missing Si atom near the interface of SiO2 on the polar faces of 4H-SiC, 3.2 Å inside 4H-SiC from interface 1, where its Si face (0001) meets SiO2, site bonded to 4 C by hybrid DFT (HSE06) (remark: one site in one model; the defect moves or rebonds away from this site) => net spin moment (charge state 0) 2 μB, shortest distance across the vacancy, C-C (charge state 0) 1.57 Å, largest Hirshfeld spin of one atom, on C (charge state 0) 0.50 μB
an O vacancy with added H near the interface of amorphous Al2O3 on amorphous InGaZnO4, 0.4 Å into the amorphous Al2O3 from interface 2 by hybrid DFT (HSE06) (remark: one site in one model; the passivant doesn't stay bonded at the defect) => net spin moment (charge state +3) 0.00 μB, length of the H atom's shortest bond, to O (charge state +3) 0.966 Å, intrinsic atomic orbital (IAO) charge of the H atom (charge state +3) 0.39 e
V_O plus 2 N replacing 2 neighboring O, near the a-SiO2/a-InGaZnO4 heterointerface, d_int = 0.8 Å (in a-InGaZnO4, from interface #1) by hybrid DFT (HSE06) (remark: one site in one model) => net spin moment (charge state +1) 1 μB, largest Hirshfeld spin of one atom, on N (charge state +1) 0.60 μB